Calculated properties

amorphous InGaZnO4, O atom (bonded to 1 In and 2 Zn; 1.63 Å from the defect) at interstitial H (charge -1; as a hydroxyl; nearest metals In at 2.4 Å, Zn at 2.5 Å, Ga at 2.6 Å, Zn at 2.9 Å and In at 3.0 Å) by LAK on r2SCAN geometries (remark: such values missed their lab check; a learned potential made the glass; the structure isn't a minimum in HSE06; it may ionize in a larger cell; metals trap two of the electrons, and in HSE06 such forms are almost never as stable as charge +1; the sign means little, as η is near 1) → ¹⁷O quadrupole coupling C_Q (eQV_zz/h) -2.28 MHz
Si in place of one Al atom 1.1 Å below the Al-terminated Al3Ti(110) surface by r2SCAN+rVV10 on rescaled rev-vdW-DF2 geometries (remark: the same calculation in rev-vdW-DF2 missed its lab check on pure metals) → energy to replace one aluminum atom with silicon using the elemental solids as reservoirs -0.16 eV, segregation energy E_seg with respect to the same type of site at a depth of 4.0 Å (negative if this site is favoured) 0.13 eV